Simulation summary

GaAlO3 in Pnma / DFT (PBEsol) / formation energy -2.47 eV atom⁻¹
ZnCu2Au6 in Fmmm, No. 69 / DFT (r2SCAN) / formation energy -0.09 eV atom⁻¹
Sn2Al3IrScY2 in Amm2, No. 38 / DFT (r2SCAN) / formation energy -0.85 eV atom⁻¹
SnFe2Zr in Fm-3m, No. 225 / DFT (r2SCAN) / formation energy -0.04 eV atom⁻¹
PtMo2Se6 in C2/m, No. 12 / SevenNet-0 (machine-learned potential) (remark: doubtful: it includes the strain energy of another functional's geometry) / formation energy -0.53 eV atom⁻¹
Co3Ti3Si2Ge in P-6, No. 174 / MACE-MPA-0 (machine-learned potential) / formation energy -0.73 eV atom⁻¹
Hf3ZrC2S2 in P-6m2, P-6m2 order with 20% unlike pairs / DFT (r2SCAN) / formation energy -1.56 eV atom⁻¹
InGaMgSe2STe in P1, No. 1 / SG4 (remark: doubtful: it includes the strain energy of another functional's geometry) / formation energy -0.63 eV atom⁻¹
WLi4Cs2O6 in P-3m1, No. 164 / hybrid DFT (HSE06) / formation energy -1.88 eV atom⁻¹
AlCu3Te4 in I-42m, No. 121 / DFT (r2SCAN) / formation energy -0.25 eV atom⁻¹
ZrSiC2 in R3m / SCAN (remark: doubtful: it includes the strain energy of another functional's geometry) / formation energy 0.32 eV atom⁻¹
Zn2Ba4N2AsP in Pm, No. 6 / mBEEF (remark: doubtful: it includes the strain energy of another functional's geometry) / formation energy -0.89 eV atom⁻¹
GaCd2LiSe4 in I-4, No. 82 / hybrid DFT (HSE06) / formation energy -0.90 eV atom⁻¹
Ta6TiRu in I4/mmm / PET-MAD-S 1.6 (machine-learned potential) / formation energy -0.14 eV atom⁻¹
Y2ZnSiN4 in I-42m, No. 121 / SevenNet-0 (machine-learned potential) / formation energy -1.04 eV atom⁻¹
chalcopyrite cadmium germanium diarsenide / WC / formation energy -0.05 eV atom⁻¹; vs measured: formation enthalpy = -64.8 kJ/mol
Ag2PtTi in P2_1/m, No. 11 / PET-OMat-S (machine-learned potential) / formation energy -0.33 eV atom⁻¹
CdGa5Ba5 in P-6m2, No. 187 / DFT (r2SCAN) / formation energy -0.46 eV atom⁻¹
In3Pt in I4/mmm, No. 139 / DFT (r2SCAN) / formation energy -0.08 eV atom⁻¹
BiAlSiS in P3m1, No. 156 / RPA@r²SCAN / formation energy -0.39 eV atom⁻¹
Sn3SSe3Te2 in P3m1, No. 156 / rev-vdW-DF2 / formation energy -0.25 eV atom⁻¹
Zn3Ag7 in C2/m, No. 12 / hybrid DFT (HSE06) (remark: doubtful: it includes the strain energy of another functional's geometry) / formation energy -0.02 eV atom⁻¹
Ga2Al2PAs3 in P3m1 / PBEsol+D3 (remark: doubtful: it includes the strain energy of another functional's geometry) / formation energy -0.40 eV atom⁻¹
Ag2SrSnSe4 in I-42m / hybrid DFT (HSE06) (remark: doubtful: it includes the strain energy of another functional's geometry) / formation energy -0.80 eV atom⁻¹